Computed values

tetragonal Mn-Pd-Cu compound Mn2Pd6Cu (P4_2/mnm)
functional: DFT-r2SCAN
shear modulus: 55.6 GPa
Young's modulus: 150 GPa
Poisson ratio: 0.34
density: 10.3 g/cm³
hydrostatic bulk modulus: 161 GPa
universal anisotropy index: 1.5

cubic BaCl2
functional: r2SCAN+rVV10
shear modulus: 13.4 GPa
Young's modulus: 35.5 GPa
Poisson ratio: 0.33
density: 3.57 g/cm³
hydrostatic bulk modulus: 34.4 GPa
universal anisotropy index: 0.29
expt.: BaCl2 (Pnma): density = 3.856 g/cm³ (listed as specific gravity), bulk modulus = 47.2 GPa